gaseous BrF2, name: bromine difluoride | ωB97X-D3(BJ) | Br-F distance (center to ligand) 1.825 Å | F-Br-F angle 155 degrees